Simulation summary

[DD-PBE0 on HSE06 geometries] 4H-carborundum, C-site O, 4H polytype, charge +1, spin 1/2, on the hexagonal site of C, about Cs symmetry, nucleus: Si with 4 C at 1.87 to 1.89 Å, 2.89 Å from the atom with the most spin (remark: the isotropic part lacks core polarization): isotropic ²⁹Si hyperfine coupling a = -21.1 MHz, axial ²⁹Si hyperfine coupling b (A∥ = a + 2b) = -1.82 MHz